First-principles data

DFT (PBEsol) run on orthorhombic Ti3V3Mo2WCo3 (Imm2) finished: ΔHf = -0.19 eV per atom